DFT results

TiNi2Si2 in I4/mmm by PBEsol => density of states within about 0.2 eV of the Fermi level 0.765 states/eV per atom, shear modulus (Hill average) 68.02 GPa, Young's modulus (Hill average) 181.3 GPa, elastic constant C11 222.0 GPa, elastic constant C12 141.5 GPa, elastic constant C13 154.7 GPa